{"compound": "Fe5Sn", "space_group": "P-3m1", "method": "HSE06 hybrid DFT", "remark": "doubtful: it includes the strain energy of another functional's geometry", "formation energy from the elements [eV/atom]": 0.0}
{"compound": "NbP2", "space_group": "C2/m", "system": "(010) biaxial strain, ε∥ = -3%, ε⊥ = 0", "method": "DFT (PBEsol)", "strain energy [meV/atom]": 43.77, "direction-averaged in-plane stress σip (positive for tension) [GPa]": -15.76}
{"compound": "MoC", "space_group": "P-6m2", "system": "on the lattice of VC", "method": "r2SCAN meta-GGA", "bulk modulus [GPa]": 564}
{"compound": "Mn2CN2O2", "space_group": "C2/m", "method": "rev-vdW-DF2", "magnetization M [μB/atom]": 0.0}
{"compound": "O2BrF", "space_group": "Cc", "method": "vdW-DF-cx", "V/N [Å³/atom]": 15}
{"compound": "KO3Br", "space_group": "P21/m", "system": "on the lattice of KO3Cl", "method": "DFT (PBEsol)", "remark": "without LO-TO splitting", "top zone-centre optical mode [cm-1]": 806}
{"compound": "Pu2Co", "space_group": "P-62m", "method": "DFT (PBEsol)", "mean density of states in a window of roughly ±0.2 eV centred on EF [states/eV per atom]": 3.406, "electron spin polarization in an energy window around EF [%]": 71.17, "largest local spin magnetic moment μ_spin [μ_B]": 4.756}
{"compound": "MgCo6GaC2", "space_group": "Fm-3m", "system": "-3% axial strain in the [111] direction", "method": "BEEF-vdW", "calculated band gap [eV]": 0.0}
{"compound": "Ag2IrBr6", "space_group": "R-3", "system": "on the lattice of Ag2IrCl6", "method": "r²SCAN+D3(BJ)", "mean nearest-neighbor separation [Å]": 2.506, "average distance from the Br site to the atoms in its nearest-neighbour shell [Å]": 2.455}
{"compound": "Ge2Sb2Se5", "space_group": "Cm", "system": "+1% axial strain in the [100] direction", "method": "r2SCAN meta-GGA", "remark": "doubtful: the cells may differ in a second way, such as a distortion that only some of them made, so their differences needn't come from the stated change", "unit-cell parameter c [Å]": 9.105, "crystal density [g/cc]": 5.431, "mean nearest-neighbor separation [Å]": 2.608, "distance from antimony to the closest atom in its first coordination shell [Å]": 2.627, "longest Sb bond length in the first coordination shell [Å]": 3.122, "mean lateral strain ε_lat [%]": -0.554}
{"compound": "CaGa2S4", "space_group": "I4/m", "method": "PET-MAD-S 1.6 (machine-learned potential)", "Voigt–Reuss–Hill shear modulus [GPa]": 19.91, "E_VRH [GPa]": 48.66, "C11 [GPa]": 54.47, "C12 [GPa]": 11.73, "C13 [GPa]": 9.25, "C33 [GPa]": 101.4}
{"compound": "Ta4Cr3C7", "space_group": "R3", "system": "120° spin configuration", "method": "DFT (PBEsol)", "remark": "doubtful", "energy relative to the ferromagnetically initialized state [meV per Cr atom]": -11.80}
{"compound": "LaGa2", "space_group": "P6/mmm", "system": "+2% axial strain in the [1-100] direction", "method": "DFT-LDA", "mean density of states in a window of roughly ±0.2 eV centred on EF [states/eV per atom]": 0.602, "Fermi-surface average of vF [10⁵ m/s]": 4.242, "strain energy [meV/atom]": 4.198, "uniaxial stress σ (positive in tension) [GPa]": 2.919}
{"compound": "SiC2N4", "space_group": "Pn-3m", "system": "+3% biaxial strain parallel to (001)", "method": "HSE06 hybrid DFT", "calculated Eg (direct) [eV]": 5.609, "strain energy [meV/atom]": -0.300, "direction-averaged in-plane stress σip (positive for tension) [GPa]": -0.131}
{"compound": "Cs2InSb", "space_group": "P21/m", "system": "-1% axial strain in the [010] direction", "method": "RS-DDH", "calculated Eg (direct) [eV]": 0.974}
{"compound": "UAsTe", "space_group": "P4/nmm", "method": "DFT (PBEsol)", "mean density of states in a window of roughly ±0.2 eV centred on EF [states/eV per atom]": 2.578, "electron spin polarization in an energy window around EF [%]": 87.73, "Voigt–Reuss–Hill shear modulus [GPa]": 39.16, "E_VRH [GPa]": 101.7, "C11 [GPa]": 130.3, "C12 [GPa]": 72.31}